Simulation summary

Mg15HgIn4 (P4/mmm) was studied in DFT-HSE06, where its calculated band-gap energy equals 0.0 eV. Within r2SCANh, wurtzite LiBr (#186) is found to have a calculated E_g^dir of 6.26 eV, a density of 2.88 g/cc and an energy relative to the most stable decomposition products of -946 meV/atom. As measured, LiBr (NaCl structure, Fm-3m) has a band gap of 7.6 eV. As measured, LiBr (phase not stated) has a density of 3.464 g/cm³ (298 K, cubic).